1. InAlAsSb in R3m, #160: LDA density of states within about 0.2 eV of the Fermi level 0.054 states/eV per atom
2. B2 ZrRu in Pm-3m, #221, +1.2% biaxial strain in the (001) plane: GGA-PBEsol density of states within about 0.2 eV of the Fermi level 0.319 states/eV per atom, mean Fermi velocity 6.652 10⁵ m/s, energy relative to the unstrained cell 5.756 meV/atom, mean in-plane stress, positive in tension 4.579 GPa
3. MoSiC2 in P-4m2, +3% biaxial strain in the (001) plane, other dimensions held: GGA-PBE density of states within about 0.2 eV of the Fermi level 0.678 states/eV per atom, mean Fermi velocity 3.863 10⁵ m/s, energy relative to the unstrained cell 26.39 meV/atom, mean in-plane stress, positive in tension 11.25 GPa
4. RuCo2 in Amm2, #38: LDA density of states within about 0.2 eV of the Fermi level 1.340 states/eV per atom, spin polarisation near the Fermi level 8.03 %, largest spin moment on one atom 1.045 μB